Relaxed structures from a DFT study of Fe on Ga's site next to Mg on Ga's site in Ga2O3 (C2/m)

They can include metastable forms and reference structures, such as a clean host or a free molecule. Learned potentials proposed many of the starting structures, and made any amorphous part.

A periodic cell (FeGa66MgO102, charge -1, net moment 5 μB), relaxed in DD-r2SCAN (26.5% exact exchange):
170
Lattice="-3.3153 -4.5262 -11.2031 -1.3831 -12.0698 5.6015 -10.7797 6.0349 -5.6015" pbc="T T T"
Ga -13.388 1.507 -15.153
O -12.949 -4.529 -13.396
O -12.949 -1.511 -13.392
O -12.938 1.51 -13.389
Ga -10.095 -3.018 -12.852
Ga -10.097 0.005 -12.859
O -9.113 -4.529 -12.567
O -9.118 -1.511 -12.57
Ga -13.301 -6.037 -12.246
Ga -13.298 -3.021 -12.243
Ga -13.288 -0.001 -12.238
O -11.426 -6.035 -11.57
O -5.331 -4.534 -11.559
O -11.427 -3.022 -11.564
O -11.427 -0.011 -11.556
O -13.463 -7.543 -10.853
O -7.376 -6.037 -10.844
O -13.467 -4.527 -10.849
O -7.377 -3.038 -10.84
O -13.464 -1.51 -10.845
Ga -11.581 -10.567 -10.164
Ga -11.591 -7.543 -10.173
Ga -5.494 -6.029 -10.166
Ga -11.594 -4.523 -10.172
Ga -5.497 -3.01 -10.167
Ga -11.59 -1.507 -10.166
Ga -11.575 1.508 -10.167
O -9.699 -7.539 -9.86
O -3.595 -6.033 -9.841
O -9.701 -4.524 -9.848
O -9.703 -1.515 -9.832
O -9.685 1.504 -9.832
Ga -8.706 -9.051 -9.562
Ga -8.712 -6.032 -9.562
Ga -8.707 -3.019 -9.558
Ga -8.694 -0.011 -9.563
O -11.946 -12.08 -9.025
O -11.951 -9.048 -9.035
O -5.819 -7.533 -9.016
O -11.942 -6.029 -9.024
O -5.83 -4.523 -9.014
O -11.939 -3.017 -9.016
O -5.823 -1.515 -9.004
O -11.933 0.002 -9.012
O -11.927 3.015 -9.01
O -8.194 -12.147 -7.823
O -8.188 -9.002 -7.848
O -8.247 -5.998 -7.809
O -8.26 -3.013 -7.792
O -8.263 -0.003 -7.79
Ga -5.399 -13.58 -7.251
Ga -11.501 -9.066 -7.266
Ga -11.493 -6.032 -7.26
Ga -5.388 -4.524 -7.252
Ga -11.48 -3.017 -7.255
Ga -11.477 0 -7.251
Ga -11.471 3.017 -7.25
Ga -5.413 -10.562 -7.231
Ga -5.384 -7.542 -7.248
Ga -5.385 -1.508 -7.247
O -4.408 -12.073 -6.975
O -10.544 -10.558 -6.994
O -4.403 -9.054 -6.975
O -10.53 -7.546 -6.987
O -4.397 -6.029 -6.97
O -10.499 -4.527 -6.973
O -4.401 -3.017 -6.957
O -10.495 -1.51 -6.966
O -10.492 1.506 -6.963
O -10.487 4.526 -6.966
Fe -8.593 -7.577 -6.667
Ga -8.59 -13.56 -6.644
Mg -8.591 -10.572 -6.633
Ga -8.597 -4.524 -6.636
Ga -2.511 -3.017 -6.632
Ga -8.597 -1.508 -6.642
Ga -8.595 1.507 -6.646
O -12.815 -9.045 -5.95
O -12.808 -6.028 -5.957
O -6.712 -4.511 -5.963
O -6.718 -1.507 -5.96
O -6.724 1.504 -5.958
O -6.703 -13.607 -5.949
O -6.659 -10.564 -5.897
O -6.676 -7.52 -5.938
O -8.747 -12.148 -5.212
O -8.742 -9.006 -5.201
O -8.752 -5.989 -5.233
O -2.676 -4.524 -5.241
O -8.761 -3.01 -5.246
O -2.681 -1.502 -5.236
O -8.763 -0.004 -5.243
O -8.761 3.012 -5.247
Ga -6.894 -12.06 -4.571
Ga -6.892 -9.065 -4.567
Ga -12.966 -7.546 -4.562
Ga -6.882 -6.039 -4.566
Ga -6.883 -3.019 -4.569
Ga -6.89 -0.001 -4.564
Ga -6.891 3.013 -4.565
O -4.978 -15.094 -4.233
O -4.987 -12.078 -4.219
O -4.987 -9.048 -4.215
O -11.076 -7.542 -4.236
O -4.982 -6.024 -4.232
O -11.073 -4.529 -4.243
O -4.986 -3.011 -4.235
O -11.072 -1.511 -4.245
O -4.995 0.003 -4.232
O -11.068 1.51 -4.243
Ga -4.014 -10.562 -3.951
Ga -10.076 -9.052 -3.959
Ga -10.082 -6.036 -3.96
Ga -10.091 -3.02 -3.958
Ga -10.092 -0.002 -3.953
Ga -10.083 3.016 -3.952
Ga -4.002 -13.581 -3.948
Ga -4.009 -7.539 -3.948
Ga -3.999 -4.519 -3.949
Ga -4.006 -1.501 -3.946
O -7.236 -10.565 -3.389
O -7.21 -7.537 -3.403
O -7.216 -4.521 -3.414
O -7.229 -1.511 -3.415
O -7.238 1.503 -3.412
O -3.549 -13.578 -2.183
O -3.553 -10.56 -2.185
O -9.645 -9.054 -2.187
O -3.548 -7.538 -2.187
O -9.636 -6.036 -2.195
O -3.546 -4.521 -2.188
O -9.634 -3.02 -2.197
O -3.553 -1.507 -2.185
O -3.559 1.495 -2.183
Ga -6.771 -4.525 -1.652
Ga -6.78 -1.511 -1.652
Ga -6.772 -10.56 -1.64
Ga -6.767 -7.541 -1.646
O -5.786 -9.051 -1.356
O -5.784 -6.03 -1.362
O -11.869 -4.528 -1.369
O -5.788 -3.015 -1.368
O -5.788 -12.068 -1.346
Ga -3.897 -12.066 -1.033
Ga -3.893 -9.048 -1.034
Ga -9.973 -7.545 -1.043
Ga -3.89 -6.032 -1.033
Ga -9.975 -4.529 -1.044
Ga -3.891 -3.016 -1.035
Ga -3.898 0.003 -1.029
O -2.023 -9.052 -0.36
O -8.103 -7.545 -0.365
O -2.019 -6.032 -0.355
O -8.103 -4.527 -0.369
O -2.017 -3.014 -0.358
O -10.14 -6.038 0.35
O -4.057 -4.522 0.349
O -4.064 -10.558 0.366
O -4.06 -7.541 0.357
Ga -2.188 -10.563 1.038
Ga -2.193 -7.542 1.046
Ga -2.189 -4.524 1.048
O -6.385 -9.058 1.347
O -6.373 -6.041 1.353
Ga -5.393 -10.555 1.659
Ga -5.385 -7.554 1.666
O -2.531 -12.072 2.192
O -2.511 -9.06 2.185
O -2.512 -6.033 2.193
Ga -2.075 -12.07 3.953

A periodic cell (FeGa66MgO102, charge +1, net moment 3 μB), relaxed in r2SCAN:
170
Lattice="-3.3555 -4.5596 -11.2827 -1.3864 -12.1589 5.6413 -10.8701 6.0794 -5.6413" pbc="T T T"
Ga -13.54 1.52 -15.264
O -13.046 -4.559 -13.489
O -13.061 -1.527 -13.492
O -13.067 1.518 -13.491
Ga -10.176 -3.039 -12.941
Ga -10.176 0.001 -12.948
O -9.183 -1.518 -12.659
O -9.186 -4.563 -12.649
Ga -13.407 -6.083 -12.332
Ga -13.407 -3.049 -12.333
Ga -13.408 -0.002 -12.348
O -11.519 -0.002 -11.65
O -11.516 -6.088 -11.644
O -5.399 -4.573 -11.633
O -11.516 -3.034 -11.636
O -13.573 -7.607 -10.929
O -7.452 -6.095 -10.91
O -13.572 -4.559 -10.936
O -7.448 -3.043 -10.92
O -13.575 -1.515 -10.928
Ga -11.677 1.522 -10.257
Ga -11.711 -10.64 -10.232
Ga -11.688 -7.597 -10.239
Ga -5.562 -6.064 -10.223
Ga -11.695 -4.552 -10.225
Ga -5.566 -3.033 -10.228
Ga -11.675 -1.522 -10.248
O -9.761 -7.604 -9.93
O -3.658 -6.089 -9.904
O -9.782 -4.551 -9.903
O -9.773 -1.513 -9.902
O -9.774 1.516 -9.902
Ga -8.806 -9.129 -9.61
Ga -8.798 -6.072 -9.604
Ga -8.782 -3.035 -9.614
Ga -8.769 0.001 -9.621
O -12.027 -12.167 -9.081
O -12.033 -9.117 -9.082
O -5.932 -7.607 -9.088
O -12.016 -6.084 -9.086
O -5.92 -4.558 -9.069
O -12.059 -3.018 -9.064
O -5.917 -1.516 -9.075
O -12.057 0.003 -9.097
O -12.069 3.019 -9.072
O -8.305 -12.147 -7.858
O -8.303 -9.119 -7.855
O -8.315 -6.078 -7.838
O -8.319 -3.037 -7.839
O -8.312 0.002 -7.845
Ga -11.544 0.003 -7.35
Ga -5.455 -13.678 -7.305
Ga -5.437 -10.641 -7.315
Ga -11.574 -9.118 -7.304
Ga -5.454 -7.601 -7.309
Ga -11.582 -6.079 -7.305
Ga -5.451 -4.559 -7.297
Ga -11.58 -3.037 -7.284
Ga -5.438 -1.514 -7.303
Ga -11.569 3.037 -7.309
O -4.447 -12.162 -7.042
O -10.571 -10.636 -7.026
O -4.453 -9.116 -7.022
O -10.578 -7.6 -7.026
O -4.459 -6.084 -7.014
O -10.586 -4.558 -7.019
O -4.459 -3.043 -6.998
O -10.579 -1.509 -7.013
O -10.579 1.518 -7.008
O -10.587 4.552 -7.002
Ga -8.663 -13.674 -6.693
Ga -8.662 -10.635 -6.682
Ga -8.677 -7.6 -6.685
Ga -8.682 -4.554 -6.684
Ga -2.544 -3.033 -6.696
Ga -8.66 -1.517 -6.684
Ga -8.653 1.521 -6.687
O -6.786 -13.678 -6
O -6.769 -10.627 -6.009
O -12.908 -9.134 -5.999
O -6.781 -7.6 -5.995
O -12.897 -6.097 -5.99
O -6.784 -4.559 -5.986
O -6.771 -1.528 -5.99
O -6.771 1.521 -5.996
O -8.829 -12.153 -5.293
O -8.831 -9.113 -5.286
O -8.852 -6.076 -5.279
O -2.709 -4.574 -5.282
O -8.835 -3.043 -5.277
O -2.704 -1.54 -5.287
O -8.821 0.002 -5.283
O -8.823 3.044 -5.285
Ga -6.939 -12.158 -4.596
Ga -6.937 -9.118 -4.591
Ga -13.083 -7.602 -4.594
Ga -6.977 -6.074 -4.606
Ga -6.945 -3.038 -4.591
Ga -6.932 -0.001 -4.593
Ga -6.927 3.034 -4.598
O -5.045 -15.199 -4.266
O -5.034 -12.163 -4.294
O -11.173 -7.613 -4.261
O -5.06 -6.073 -4.265
O -11.182 -4.555 -4.256
O -11.151 -1.505 -4.272
O -5.032 -0.009 -4.251
O -11.153 1.516 -4.286
O -5.011 -9.111 -4.227
O -5.023 -3.054 -4.216
Ga -4.044 -13.68 -3.981
Ga -4.021 -10.659 -3.964
Ga -10.166 -9.122 -3.978
Ga -4.057 -7.575 -4.031
Ga -10.199 -6.081 -3.978
Ga -4.047 -4.578 -4.01
Ga -10.176 -3.042 -3.981
Ga -4.027 -1.52 -3.981
Ga -10.147 0.003 -3.977
Ga -10.158 3.04 -3.985
O -7.299 -10.637 -3.449
O -7.293 -7.578 -3.437
O -7.282 -4.568 -3.419
O -7.292 -1.526 -3.432
O -7.281 1.522 -3.434
O -3.575 -13.69 -2.21
O -3.507 -10.693 -2.235
O -9.698 -9.118 -2.204
O -3.6 -7.376 -2.189
O -9.718 -6.08 -2.207
O -3.639 -4.664 -2.154
O -9.7 -3.043 -2.21
O -3.568 -1.533 -2.198
O -3.573 1.52 -2.2
Ga -6.822 -10.628 -1.671
Ga -6.844 -7.625 -1.666
Ga -6.828 -4.546 -1.654
Ga -6.828 -1.516 -1.662
O -5.836 -12.154 -1.38
O -5.86 -9.107 -1.406
O -5.762 -6.082 -1.355
O -11.976 -4.557 -1.377
O -5.819 -3.043 -1.374
Ga -3.916 -12.142 -1.065
Ga -10.065 -4.558 -1.054
Mg -3.928 -9.158 -1.018
Ga -10.059 -7.598 -1.049
Fe -3.93 -6.086 -1.026
Ga -3.937 -2.997 -1.011
Ga -3.924 0.012 -1.046
O -8.162 -7.575 -0.361
O -2.103 -6.053 -0.442
O -8.156 -4.572 -0.366
O -2.06 -3.077 -0.37
O -2.006 -9.068 -0.318
O -4.094 -7.431 0.325
O -4.107 -4.634 0.313
O -4.077 -10.695 0.387
O -10.231 -6.078 0.359
Ga -2.223 -10.645 1.042
Ga -2.174 -7.63 1.054
Ga -2.179 -4.546 1.057
O -6.438 -6.074 1.35
O -6.387 -9.114 1.356
Ga -5.408 -10.652 1.661
Ga -5.443 -7.578 1.664
O -2.552 -12.172 2.216
O -2.602 -9.108 2.207
O -2.52 -6.078 2.172
Ga -2.091 -12.162 3.984

A periodic cell (FeGa66MgO102, net moment 4 μB), relaxed in r2SCAN:
170
Lattice="-3.3555 -4.5596 -11.2827 -1.3864 -12.1589 5.6413 -10.8701 6.0794 -5.6413" pbc="T T T"
Ga -13.513 1.52 -15.26
O -13.047 -4.563 -13.49
O -13.046 -1.518 -13.488
O -13.044 1.527 -13.486
Ga -10.182 0.017 -12.956
Ga -10.18 -3.034 -12.949
O -9.197 -1.513 -12.663
O -9.2 -4.564 -12.65
Ga -13.417 -6.079 -12.335
Ga -13.398 -3.041 -12.332
Ga -13.392 0.004 -12.328
O -11.526 -6.081 -11.644
O -5.393 -4.569 -11.637
O -11.514 -3.046 -11.639
O -11.516 -0.001 -11.635
O -13.593 -7.598 -10.933
O -7.451 -6.089 -10.916
O -13.577 -4.561 -10.93
O -7.447 -3.056 -10.926
O -13.564 -1.519 -10.926
Ga -11.683 -10.64 -10.239
Ga -11.718 -7.594 -10.248
Ga -5.548 -6.077 -10.237
Ga -11.692 -4.555 -10.242
Ga -5.561 -3.035 -10.237
Ga -11.68 -1.516 -10.237
Ga -11.672 1.521 -10.238
O -9.808 -7.586 -9.924
O -3.639 -6.078 -9.904
O -9.777 -4.565 -9.884
O -9.78 -1.525 -9.896
O -9.754 1.522 -9.914
Ga -8.805 -9.087 -9.644
Ga -8.796 -6.088 -9.638
Ga -8.778 -3.039 -9.629
Ga -8.768 -0.011 -9.625
O -12.05 -12.161 -9.092
O -12.068 -9.111 -9.103
O -5.897 -7.59 -9.07
O -12.061 -6.071 -9.088
O -5.924 -4.565 -9.074
O -12.043 -3.039 -9.079
O -5.899 -1.523 -9.073
O -12.033 0.004 -9.074
O -12.041 3.034 -9.072
O -8.261 -12.204 -7.873
O -8.329 -8.916 -7.837
O -8.355 -6.136 -7.826
O -8.318 -3.05 -7.849
O -8.319 -0.004 -7.844
Ga -5.449 -13.68 -7.304
Ga -5.445 -10.638 -7.28
Ga -11.622 -9.132 -7.321
Ga -5.405 -7.595 -7.303
Ga -11.612 -6.072 -7.313
Ga -5.436 -4.56 -7.307
Ga -11.576 -3.041 -7.307
Ga -5.445 -1.517 -7.304
Ga -11.571 -0.001 -7.299
Ga -11.569 3.038 -7.3
O -10.625 -10.617 -7.05
O -4.449 -12.163 -7.026
O -4.428 -9.121 -7.025
O -10.635 -7.599 -7.03
O -4.429 -6.067 -7.016
O -10.581 -4.57 -7.028
O -4.455 -3.039 -7.005
O -10.579 -1.524 -7.012
O -10.576 1.518 -7.015
O -10.576 4.559 -7.02
Ga -8.661 -13.652 -6.703
Mg -8.68 -10.65 -6.657
Fe -8.697 -7.603 -6.675
Ga -8.682 -4.54 -6.683
Ga -2.548 -3.038 -6.681
Ga -8.67 -1.516 -6.692
Ga -8.667 1.521 -6.695
O -6.767 -13.695 -5.993
O -6.735 -10.605 -5.958
O -12.929 -9.108 -5.988
O -6.711 -7.579 -5.977
O -12.924 -6.073 -5.993
O -6.793 -4.584 -6.014
O -6.784 -1.534 -5.999
O -6.785 1.518 -6.004
O -8.821 -12.214 -5.255
O -8.828 -8.993 -5.293
O -8.848 -6.152 -5.34
O -2.699 -4.556 -5.28
O -8.84 -3.062 -5.284
O -2.723 -1.514 -5.275
O -8.835 -0.008 -5.283
O -8.832 3.039 -5.292
Ga -6.957 -12.145 -4.605
Ga -6.906 -9.117 -4.612
Ga -13.093 -7.601 -4.59
Ga -6.893 -6.099 -4.607
Ga -6.945 -3.046 -4.597
Ga -6.952 -0.001 -4.594
Ga -6.945 3.039 -4.598
O -5.035 -15.207 -4.261
O -5.04 -12.157 -4.254
O -11.182 -7.603 -4.272
O -5.002 -6.073 -4.252
O -11.15 -4.571 -4.288
O -5.038 -3.048 -4.26
O -11.164 -1.517 -4.267
O -5.046 0.002 -4.263
O -11.155 1.523 -4.265
O -5.007 -9.112 -4.243
Ga -4.054 -13.68 -3.975
Ga -4.035 -10.644 -3.975
Ga -10.168 -9.107 -3.985
Ga -4.013 -7.597 -3.969
Ga -10.183 -6.098 -3.985
Ga -4.018 -4.551 -3.967
Ga -10.181 -3.041 -3.976
Ga -4.057 -1.517 -3.972
Ga -10.168 0 -3.976
Ga -10.159 3.042 -3.978
O -7.307 -4.584 -3.46
O -7.324 -10.618 -3.439
O -7.273 -7.593 -3.441
O -7.301 -1.53 -3.44
O -7.302 1.518 -3.438
O -3.583 -13.677 -2.2
O -3.569 -10.642 -2.199
O -9.701 -9.115 -2.213
O -3.557 -7.594 -2.194
O -9.697 -6.084 -2.222
O -3.566 -4.557 -2.19
O -9.7 -3.044 -2.21
O -3.583 -1.519 -2.2
O -3.581 1.513 -2.205
Ga -6.838 -10.63 -1.671
Ga -6.82 -7.597 -1.666
Ga -6.838 -4.565 -1.68
Ga -6.836 -1.523 -1.665
O -5.848 -12.151 -1.372
O -5.832 -9.119 -1.38
O -5.833 -6.073 -1.367
O -11.963 -4.563 -1.385
O -5.842 -3.047 -1.384
Ga -10.058 -4.565 -1.054
Ga -3.942 -12.154 -1.042
Ga -3.924 -9.119 -1.043
Ga -10.051 -7.599 -1.05
Ga -3.923 -6.081 -1.037
Ga -3.926 -3.037 -1.044
Ga -3.93 0.009 -1.046
O -2.034 -9.122 -0.358
O -8.159 -7.591 -0.365
O -8.168 -4.563 -0.371
O -2.035 -3.037 -0.353
O -2.034 -6.071 -0.346
O -10.221 -6.081 0.344
O -4.1 -10.634 0.363
O -4.09 -7.594 0.357
O -4.092 -4.547 0.373
Ga -2.207 -10.641 1.044
Ga -2.21 -7.592 1.06
Ga -2.195 -4.554 1.058
O -6.428 -9.117 1.356
O -6.406 -6.066 1.408
Ga -5.438 -10.633 1.666
Ga -5.416 -7.609 1.682
O -2.557 -12.158 2.208
O -2.531 -9.126 2.198
O -2.564 -6.064 2.222
Ga -2.09 -12.161 3.981

A periodic cell (FeGa66MgO102, charge -1, net moment 5 μB), relaxed in r2SCAN:
170
Lattice="-3.3555 -4.5596 -11.2827 -1.3864 -12.1589 5.6413 -10.8701 6.0794 -5.6413" pbc="T T T"
Ga -13.511 1.519 -15.258
O -13.056 -4.563 -13.49
O -13.056 -1.521 -13.487
O -13.046 1.521 -13.483
Ga -10.192 0.008 -12.953
Ga -10.189 -3.039 -12.946
O -9.199 -4.562 -12.658
O -9.205 -1.52 -12.661
Ga -13.419 -6.082 -12.334
Ga -13.416 -3.042 -12.33
Ga -13.406 0 -12.325
O -11.528 -6.08 -11.649
O -5.387 -4.567 -11.639
O -11.529 -3.044 -11.643
O -11.529 -0.01 -11.635
O -13.581 -7.599 -10.933
O -7.447 -6.082 -10.923
O -13.585 -4.561 -10.927
O -7.449 -3.059 -10.92
O -13.582 -1.521 -10.924
Ga -11.683 -10.645 -10.236
Ga -11.694 -7.599 -10.245
Ga -5.549 -6.074 -10.237
Ga -11.697 -4.557 -10.242
Ga -5.553 -3.033 -10.238
Ga -11.692 -1.518 -10.237
Ga -11.677 1.519 -10.237
O -9.787 -7.594 -9.928
O -3.636 -6.077 -9.908
O -9.788 -4.557 -9.916
O -9.79 -1.526 -9.899
O -9.771 1.516 -9.9
Ga -8.788 -9.119 -9.636
Ga -8.792 -6.076 -9.628
Ga -8.786 -3.041 -9.622
Ga -8.773 -0.011 -9.629
O -12.059 -12.169 -9.09
O -12.063 -9.115 -9.1
O -5.886 -7.589 -9.079
O -12.054 -6.075 -9.088
O -5.897 -4.557 -9.079
O -12.051 -3.039 -9.08
O -5.89 -1.526 -9.069
O -12.045 0.002 -9.076
O -12.04 3.038 -9.074
O -8.263 -12.231 -7.875
O -8.26 -9.072 -7.907
O -8.314 -6.047 -7.863
O -8.325 -3.038 -7.846
O -8.327 -0.004 -7.844
Ga -5.45 -13.68 -7.304
Ga -5.462 -10.64 -7.283
Ga -11.601 -9.135 -7.319
Ga -5.435 -7.597 -7.299
Ga -11.59 -6.079 -7.313
Ga -5.438 -4.556 -7.305
Ga -11.578 -3.041 -7.308
Ga -5.436 -1.518 -7.301
Ga -11.575 -0.001 -7.305
Ga -11.569 3.039 -7.304
O -4.45 -12.163 -7.027
O -10.631 -10.635 -7.046
O -4.445 -9.121 -7.027
O -10.618 -7.604 -7.038
O -4.439 -6.072 -7.022
O -10.589 -4.562 -7.024
O -4.443 -3.039 -7.009
O -10.585 -1.522 -7.017
O -10.582 1.517 -7.014
O -10.578 4.559 -7.016
Ga -8.666 -13.659 -6.693
Mg -8.668 -10.65 -6.675
Fe -8.669 -7.641 -6.733
Ga -8.673 -4.56 -6.68
Ga -2.539 -3.039 -6.68
Ga -8.672 -1.52 -6.69
Ga -8.67 1.518 -6.694
O -6.763 -13.705 -5.99
O -12.92 -9.112 -5.989
O -6.736 -7.579 -5.978
O -12.914 -6.073 -5.996
O -6.771 -4.545 -6.004
O -6.777 -1.519 -6
O -6.783 1.515 -5.999
O -6.722 -10.64 -5.942
O -8.822 -12.232 -5.252
O -8.825 -6.028 -5.271
O -2.704 -4.558 -5.28
O -8.836 -3.031 -5.285
O -2.709 -1.513 -5.276
O -8.837 -0.003 -5.283
O -8.836 3.034 -5.287
O -8.817 -9.078 -5.243
Ga -6.953 -12.149 -4.603
Ga -6.952 -9.129 -4.601
Ga -13.071 -7.601 -4.592
Ga -6.945 -6.085 -4.6
Ga -6.941 -3.041 -4.6
Ga -6.948 -0.001 -4.596
Ga -6.949 3.035 -4.597
O -5.023 -15.205 -4.261
O -11.166 -7.597 -4.265
O -5.028 -6.069 -4.261
O -11.165 -4.562 -4.27
O -5.03 -3.034 -4.263
O -11.163 -1.521 -4.272
O -5.039 0.003 -4.26
O -11.158 1.521 -4.27
O -5.031 -12.167 -4.247
O -5.032 -9.115 -4.244
Ga -4.038 -13.681 -3.974
Ga -4.051 -10.64 -3.976
Ga -10.157 -9.117 -3.987
Ga -4.046 -7.595 -3.974
Ga -10.163 -6.08 -3.988
Ga -4.037 -4.554 -3.976
Ga -10.174 -3.042 -3.983
Ga -4.042 -1.513 -3.972
Ga -10.174 -0.002 -3.978
Ga -10.165 3.039 -3.977
O -7.305 -10.643 -3.416
O -7.282 -7.592 -3.428
O -7.284 -4.554 -3.439
O -7.297 -1.522 -3.439
O -7.306 1.514 -3.436
O -3.57 -13.678 -2.198
O -3.574 -10.638 -2.2
O -9.714 -9.121 -2.202
O -3.569 -7.594 -2.202
O -9.705 -6.081 -2.211
O -3.567 -4.555 -2.204
O -9.702 -3.042 -2.211
O -3.574 -1.518 -2.2
O -3.58 1.507 -2.198
Ga -6.827 -10.637 -1.656
Ga -6.821 -7.596 -1.66
Ga -6.825 -4.558 -1.667
Ga -6.834 -1.521 -1.666
O -5.835 -12.157 -1.358
O -5.832 -9.118 -1.367
O -5.83 -6.074 -1.373
O -11.962 -4.561 -1.38
O -5.834 -3.037 -1.379
Ga -10.052 -7.601 -1.053
Ga -10.054 -4.563 -1.053
Ga -3.928 -12.155 -1.041
Ga -3.925 -9.114 -1.043
Ga -3.922 -6.077 -1.042
Ga -3.921 -3.038 -1.045
Ga -3.93 0.003 -1.038
O -2.039 -9.119 -0.36
O -8.166 -7.601 -0.365
O -2.035 -6.077 -0.355
O -8.165 -4.56 -0.37
O -2.032 -3.036 -0.357
O -10.218 -6.083 0.35
O -4.087 -4.555 0.348
O -4.095 -10.635 0.367
O -4.091 -7.597 0.358
Ga -2.203 -10.641 1.047
Ga -2.208 -7.597 1.055
Ga -2.202 -4.557 1.057
O -6.432 -9.125 1.359
O -6.42 -6.088 1.364
Ga -5.433 -10.634 1.673
Ga -5.423 -7.612 1.683
O -2.557 -12.161 2.207
O -2.537 -9.126 2.2
O -2.538 -6.077 2.21
Ga -2.086 -12.159 3.979
